DFT results

| Crystal | Space group | System | Method | Remark | net magnetic moment μ [μB/atom] |
|---|---|---|---|---|---|
| lukechangite Na3Ce2C4O12F | - | - | DFT (r2SCAN) | - | 0.09 |
| (1 0 0) ZrMnPt2 surface | I4/mmm, no. 139 | d_slab = 8.0 Å | DFT (LDA) | - | 0.98 |
| RuFeP2 | Pmc21 | - | hybrid DFT (HSE06) | - | 0.23 |
| RbCrVCl6 | P312 | (11-20) surface, 9.3 Å film | DFT (r2SCAN) | - | 0.67 |
| Pt2Ni2Cu3Ru | I4mm, no. 107 | - | rVV10 | - | 0.09 |
| FeCo4Pt | - | slab model of the (10-10) surface, thickness ≈ 10 Å, Pd substituted for the outermost Co | DFT (r2SCAN) | - | 1.52 |
| (0 0 1) TiVO4 surface | Pmma, no. 51 | d_slab = 9.4 Å | hybrid DFT (HSE06) | - | 0.17 |
| FeRh3Al2 | P4/mmm | - | DFT (PBEsol) | - | 0.67 |
| (1 1 0) RbUAuTe3 surface | Cmcm, no. 63 | d_slab = 4.2 Å | DFT (r2SCAN) | - | 0.33 |
| (1 0 0) Ir2Co surface | C2/m, no. 12 | d_slab = 18.6 Å | DFT (PBEsol) | - | 0.58 |
| neptunium tribromide (NpBr3) | P6_3/m, no. 176 | (0001) facet, d_slab = 4.4 Å | PBEsol+SOC | - | 0.92 |
| CrPd8 | I4/mmm | (100) surface, 16.4 Å film | DFT (r2SCAN) | not the ground state | 0.25 |
| (0 1 0) Rb4IrO4 surface | C2/m, no. 12 | d_slab = 9.7 Å | HSE03 | - | 0.33 |
| HfMn4As2 | P4_2/mnm, no. 136 | - | rev-vdW-DF2 | doubtful | 0.07 |
| Mn2CoZn | - | (110) film, about 8 Å thick | hybrid DFT (HSE06) | - | 2.36 |
| (1 1 0) Co2Pt2Cu surface | Imm2, no. 44 | d_slab = 4.3 Å | DFT (PBEsol) | - | 0.89 |
| KRb2TiCl6 | R-3 | - | hybrid DFT (HSE06) | - | 0.10 |
| iron (Fe) | Fm-3m, no. 225 | (1 1 1) facet, d_slab = 11.8 Å | rMS-RPBEl | doubtful | 2.76 |
| ScInCrF6 | C2, no. 5 | - | DFT (r2SCAN) | - | 0.44 |
| nickel phosphorus triselenide (NiPSe3) | R-3, no. 148 | atomically thin sheet, 1L | TM | not the ground state | 0.40 |
| (1 0 0) UCuBi2 surface | P4/nmm, no. 129 | d_slab = 6.8 Å | DFT (r2SCAN) | not the ground state | 0.67 |
| Rb2MnHgCl6 | Fm-3m, no. 225 | - | hybrid DFT (HSE06) | not the ground state | 0.50 |
| (1 1 0) FeRhPd surface | P4/nmm, no. 129 | d_slab = 7.6 Å | DFT (PBEsol) | - | 1.24 |
| ScHfIrCo | F-43m | (110) surface, 9.0 Å film | BEEF-vdW | - | 0.02 |